Calculated properties

Mn₃W₂Cl₁₂ (Cm) was studied in r2SCAN+U+rVV10, where its formation energy equals -1.34 eV per atom.
Within DFT (HSE06), LiCo₂O₄ (P2/m) is found to have a band gap of the HSE06 run from which G0W0 starts of 2.45 eV.
Within r2SCAN+rVV10, KNa₂GdBr₆ (P2₁) is found to have a theoretical least direct gap of 3.63 eV.
Fe₂Ga₂S₅ (P6₃/mmc) was studied in r2SCAN+rVV10, where its volume equals 18.8 Å³ per atom.
Within r2SCAN+rVV10, Li₄ScMgBi₃ (R3m) is found to have a volume of 22.6 Å³ per atom.
potassium bromoplatinite (P4/mmm) (compare: mixture) was studied in PBE against the same mixture, where its energy in PBE above the mixture of its competing phases equals 7 meV per atom.
Within r2SCAN+rVV10, Rb₃CuPb₄ (Pmmn) is found to have a magnetic moment of 0.00 μB per atom.
orthorhombic calcium hafnium oxide was studied in r2SCAN+rVV10, where its magnetic moment equals 0.00 μB per atom.
AgTaMo₂S₆ (Cm) was studied in HSE06 hybrid DFT, where its theoretical band gap equals 1.44 eV.
Y₂AuIn (P4/mmm) was studied in DFT (PBE), where its formation energy equals -0.70 eV per atom.
Within PBEsol, harmonic, AgBiSnSe₃ (P3m1) (element: Ag) is found to have a root-mean-square displacement of Ag along one axis at 298 K by PBEsol of 0.136 Å.
Within r2SCAN+D4, PBrCl3 (P21) is found to have a density of 2.42 g/cm³.